Simulation summary

Calculations on the transition state of the gas-phase protolysis Ni(CH2CHCH2)Cp + HBr → NiCpBr + CH3CHCH2 (triplet path) with ωB97X-D3(BJ) yield a forming H–C bond length of 2.31 Å and a Mayer bond order (MBO) of the H–C bond being formed of 0.06.

With PBEsol on r2SCAN geometries, we obtain for Cd substituting for Mo in moly disilicide [I4/mmm] (remark: not checked against measurements; may not be converged with the cell's size) a heat of solution of cadmium (references: bulk Cd and bulk Mo) of 4.82 eV.

Calculations on the etch step *ZnF + HF(g) → *ZnF-F + H (on 1 O), where F is shared with Zn and Zn (HF splitting its H-F bond) on fluorinated wurtzite ZnO(101̄0) (11.9 F nm⁻²) (Zn site with starting neighbours O 1.88 Å, O 1.93 Å, O 1.99 Å, F 2.05 Å, cell area 1.34 nm²) with rev-vdW-DF2//r2SCAN+rVV10 (remark: not checked against measurements; a higher saddle may lie on the way; the saddle covers only a later part of the step; the saddle covers only part of the step; the surface is metastable, as it has a lower form) yield an E_a,rev of 0.12 eV.

Calculations on a free-standing (-111) film of 6 cation layers cut from monoclinic (P21/c) Hf0.5Zr0.5O2 (Hf and Zr in alternate planes, bare, doped with 1 Mg for Hf and 1 O vacancy per 44 Å² cell, dopants in the middle layers) with r2SCAN+rVV10 (remark: not checked against measurements) yield a dopant-induced mean bond-vector change of cation layer 1 (counted from each surface and averaged over both faces) of 0.06 Å, a dopant-induced mean bond-vector change of cation layer 2 (counted from each surface and averaged over both faces) of 0.08 Å and a dopant-induced mean bond-vector change of cation layer 3 (counted from each surface and averaged over both faces) of 0.23 Å.

Calculations on SiHCl₃* dissociation to SiHCl₂* + Cl* on the Ru/Si termination of CsCl-type RuSi(110), Cl-precovered at 7.2 nm⁻² (0.97 nm² surface supercell) with optB88-vdW//rev-vdW-DF2 (remark: the same calculation in rev-vdW-DF2 missed its lab check on clean surfaces' barriers; the layer rearranges into a higher form than its reference, and a lower one may exist; an adsorbed state may be short-lived; the surface itself rearranges; DFT didn't follow the whole path) yield an E_TS − E(separately adsorbed products) of 1.26 eV.

With HSE06 ΔSCF, we obtain for an O atom (bonded to 3 Al at 1.77 to 1.94 Å; 4.7 Å from the defect's centre; 3.6 Å into the amorphous Al2O3 from the interface) at an O vacancy with added 2 H (charge +4; 0.1 Å into the amorphous InGaZn4O7 from the interface) in a stack of amorphous InGaZn₄O₇ capped with amorphous Al₂O₃ (remark: atoms' shifts narrowly missed their lab check; one small model of the interface; includes a wider rearrangement of the stack; the passivant doesn't stay bonded at the defect) an E_B − ⟨E_B⟩ for O 1s (average taken inside the amorphous Al₂O₃ without the defect) of 0.87 eV.

Calculations on SiGe:V (F-43m, N_V = 3.7×10²⁰ cm⁻³, 1.56% of Si sites) (ordered alloy, neutral dopants in a periodic supercell, undoped r2SCAN lattice parameters, without SOC) with LAK on r2SCAN geometries (remark: not checked against measurements) yield a VBM position above E_F in the charged, jellium-compensated undoped cell with the same hole count of 0.187 eV.

With binary-encounter-Bethe (BEB) theory on Hartree-Fock orbitals with an ωB97M-V threshold, we obtain for gaseous Fe(dmbd)(CO)3 (name: tricarbonyl(2,3-dimethylbutadiene)iron) (remark: not checked against measurements; its ionization threshold is unsure) a peak electron-impact total ionization cross section (TICS) of 24.0 Å² and an electron energy at the ionization cross section maximum of 89 eV.

Calculations on Co diffusion along the coincidence interface of Cu(111) with N-terminated wurtzite AlN(000-1) (surface cell ratio 13:9, misorientation 13.9°, ε1 = -2.2% and ε2 = -2.2% in AlN) with r²SCAN (remark: this method missed its lab check; an idealized interface; the cell's two interfaces act on each other across the thin layer) yield a solute segregation energy from the preferred site in bulk copper (negative for binding) of -0.27 eV.

With PBE0-D3(BJ)//ωB97X-D3(BJ), we obtain for the gas-phase silylation MgCp2 + SiH4 → Mg(SiH3)Cp + CpH (remark: not checked against measurements) an enthalpy of reaction at 298 K of 115.7 kJ/mol.

Calculations on a shorted metal-ferroelectric-metal structure of Pca2_1 Hf₀.₅Zr₀.₅O₂(001) with Ti-terminated TiN(111) as top and bottom electrodes (8 cation planes thick, ordered alloy, rock-salt TiN strained to fit the film, abrupt single-domain model, polarization counted from cubic fluorite, with Sc in place of all the outermost cations and 1/2 O removed for each outermost cation at its top interface, polarized away from the top interface) with r2SCAN+rVV10 (remark: the same calculation in HSE06 missed its lab check; the film became distorted at an interface) yield an E_C − E_F at the interface that the polarisation points away from of 1.97 eV, an electron barrier Φ_e at the interface with positive bound polarization charge of 0.39 eV, a depth of the valence-band maximum below the electrode Fermi level (P away from the interface) of 2.62 eV and a φ_Bp at the interface where P points from the film into the electrode of 4.20 eV.

Calculations on the reaction Zn* + PEt3(g) → Zn(PEt3)* at a top Zn atom (originally bonded to 5 F) on (110) facet of ZnF₂ (surface unit cell of 1.65 nm²) with HSE06-D3(BJ)//r2SCAN+rVV10 (remark: not checked against measurements) yield a reaction energy of ligand uptake of -2.09 eV.

With rev-vdW-DF2, we obtain for atomic hydrogen on the silicon-terminated (112) face of tetragonal WSi₂ precovered with bromine at 6.4 atoms/nm² (1.24 nm² surface supercell) (remark: the surface itself rearranges; the layer rearranges into a lower form than its reference; the layer has a lower arrangement that the search missed) a shortest H-W distance (adsorbate H, surface W) of 1.75 Å.

With r2SCAN+rVV10, we obtain for Ir/Pt(111) (single adatom, B step, triangular microfacet) (remark: this method missed its lab check on metal adatoms; functionals disagree on its spin; the slab's magnetism may be an artefact) a ΔE_ads at the bottom of the step, from the free atom (negative for exothermic adsorption) of -5.943 eV.

With HSE06 on r2SCAN+rVV10 geometries, we obtain for HfO₂:(Ca,Nb) in the polar Pca2₁ phase, on 3.12% and 6.25% of cation sites respectively (mechanically free, single SQS configuration Hf₂₉Nb₂CaO₆₄, uniform polarization flip, spacer layers turn polar and polar layers turn into spacers) (remark: not checked against measurements; may be too low, as this method's own top may lie elsewhere; another path to the same state is lower) a transition-state energy for polarization switching, relative to the initial polar state of 36.9 meV per formula unit.

Calculations on the Si-N bond-breaking reaction in wet etching of silicon nitride by aqueous H₃PO₄ plus H₃O⁺ (cluster model Si(NHSiH₃)₂F-NHSiH₃) (microsolvated by 3 additional H2O, c(preassociated etchant) = 1 mol/L, associative path) with ωB97M-V/SMD//B3LYP-D4 (remark: this method missed its lab check; ωB97M-V's Si-N barriers are far below those from measured etch rates) yield an effective activation Gibbs energy at 25 °C (maximum rise above the lowest preceding minimum, reactants included) of 28.9 kJ/mol and a log₁₀(k_TST/s⁻¹) per bond (25 °C, [preassociated etchant] = 1 M) of 7.7.